First-principles data

With r2SCAN meta-GGA, we obtain for a sheet of HfSSe (remark: doubtful) an E_vac − E_VBM of 6.20 eV.

With DFT-LDA, we obtain for a sheet of GeAs2STe3 (remark: doubtful) an E_vac − E_VBM of 5.07 eV.

Calculations on a sheet of ZnO with DFT-LDA yield an E_vac − E_VBM of 4.39 eV.

With r2SCAN meta-GGA, we obtain for a sheet of ordered In0.5Ga0.5Se (remark: doubtful) an E_vac − E_VBM of 6.27 eV.

With DFT (PBE), we obtain for a sheet of Sb2Te3 (+4% in-plane uniaxial strain perpendicular to the shortest lattice vector, other dimensions fixed) an E_vac − E_VBM of 4.72 eV.

Calculations on a sheet of ZrSn2PtSe8 (biaxial in-plane strain ε = +2.25%) with DFT (PBEsol) yield an E_vac − E_VBM of 5.92 eV.

With DFT-LDA, we obtain for a sheet of GaSe an E_vac − E_VBM of 5.54 eV.

With RPBE+D3, we obtain for a sheet of GeSSe (biaxial in-plane strain ε = -0.8%) (remark: doubtful) an E_vac − E_VBM of 5.49 eV.

Calculations on a sheet of GaAsP2 with DFT (PBEsol) (remark: doubtful) yield an E_vac − E_VBM of 5.43 eV.

With DFT (PBE), we obtain for a sheet of CdMnCl4 (+1% uniaxial strain in its plane, at right angles to a shortest lattice vector) an E_vac − E_VBM of 6.50 eV.

With r2SCAN meta-GGA, we obtain for a sheet of WS2 an E_vac − E_VBM of 5.92 eV.

Calculations on a sheet of BaBi2Te4 with DFT-LDA yield an E_vac − E_VBM of 5.83 eV.

Calculations on a sheet of ordered W0.5Mo0.5Se2 (in-plane uniaxial ε = +3.6%, ⊥ shortest lattice translation) with LAK yield an E_vac − E_VBM of 5.41 eV.

With DFT (PBE), we obtain for a sheet of InCl an E_vac − E_VBM of 5.24 eV.

Calculations on a sheet of GeF4 with r2SCAN+SOC yield an E_vac − E_VBM of 11.23 eV.

With AM05, we obtain for a sheet of MoSTe (+2% biaxial strain in its plane) (remark: doubtful) an E_vac − E_VBM of 4.28 eV.